Computed values

Task: estimate the DFT (r2SCAN) result for SrSmAl₄ (#216).
Answer: calculated density 4.35 g/cc, E_hull (compound itself excluded from the hull) 36 meV atom⁻¹ and N(EF) 0.46 per eV per atom

Task: estimate the r2SCAN+rVV10 result for BaCaSn (#62).
Answer: calculated density 4.37 g/cc, E_hull (compound itself excluded from the hull) -58 meV atom⁻¹ and cohesive energy 3.48 eV/atom